Simulation summary

Formula	Case	Method	Remark	Result
free-standing HfO2 slab (parent phase: polar orthorhombic Pca21, orientation: (101), cation layers: 8)	polar axis along c, 3 H2O adsorbed on each surface per 36 Å² cell	r2SCAN+rVV10	not checked against measurements; it may have no barrier to the lower form; only metastable	interlayer spacing between cation layers 1 and 2 (numbered from the positively polarized surface) 1.597 Å; interlayer spacing between cation layers 2 and 3 (numbered from the positively polarized surface) 1.883 Å; interlayer spacing between cation layers 3 and 4 (numbered from the positively polarized surface) 1.815 Å; interlayer spacing between cation layers 4 and 5 (numbered from the positively polarized surface) 1.838 Å; interlayer spacing between cation layers 5 and 6 (numbered from the positively polarized surface) 1.843 Å; interlayer spacing between cation layers 6 and 7 (numbered from the positively polarized surface) 1.814 Å
a free-standing (111) film of 5 cation layers cut from polar orthorhombic (Pca21) ZrO2	polar axis c, 1×2 cell, with 1 × (O²⁻ added on the positive face and O²⁻ taken off on the negative face) per 92 Å² cell	r2SCAN+rVV10	not checked against measurements	interlayer spacing between cation layers 1 and 2 (numbered from the positively polarized surface) 2.946 Å; interlayer spacing between cation layers 2 and 3 (numbered from the positively polarized surface) 2.959 Å; interlayer spacing between cation layers 3 and 4 (numbered from the positively polarized surface) 2.968 Å; interlayer spacing between cation layers 4 and 5 (numbered from the positively polarized surface) 2.964 Å
free-standing Hf0.5Zr0.5O2 slab (parent phase: polar orthorhombic Pca21, orientation: (110), cation layers: 3)	polar c axis, layer-by-layer Hf/Zr ordering, no adsorbates	r2SCAN+rVV10	not checked against measurements; it may have no barrier to the lower form; only metastable	interlayer spacing between cation layers 1 and 2 (numbered from the surface with the higher vacuum level) 1.997 Å; interlayer spacing between cation layers 2 and 3 (numbered from the surface with the higher vacuum level) 1.403 Å
freestanding (0001)-oriented film of wurtzite ZnO (P63mc, 5 cation layers thick)	bare, faces named by its polarization as cut	r2SCAN+rVV10	not checked against measurements; the film left that phase as it relaxed, and what it became depends on the search	interlayer spacing between cation layers 1 and 2 (numbered from the positively polarized surface) 2.372 Å; interlayer spacing between cation layers 2 and 3 (numbered from the positively polarized surface) 2.417 Å; interlayer spacing between cation layers 3 and 4 (numbered from the positively polarized surface) 2.426 Å; interlayer spacing between cation layers 4 and 5 (numbered from the positively polarized surface) 2.369 Å